DFT results

Crystal & Method & Remark & Electron barrier [eV] & Hole barrier [eV] \\
\hline
V$_{3}$B$_{4}$(001)/VFeSb(110) interface & r2SCAN+rVV10 with HSE06 band edges & this method failed a lab check: a barrier's change between two metals on one substrate & 0.63 & 0.81 \\
NbTe$_{2}$(20$\bar{1}$)/SnS$_{2}$(0001) interface & r2SCAN+rVV10 with HSE06 band edges & this method failed a lab check: a barrier's change between two metals on one substrate & 0.28 & 2.01 \\